DFT results

- orthorhombic SrAlGaS2Se2 [Ama2]: DFT-PBEsol compression modulus 37 GPa
- monoclinic In3Ga3Sb2AsP3 [Cm]: PET-MAD-S 1.6 (machine-learned potential) compression modulus 58 GPa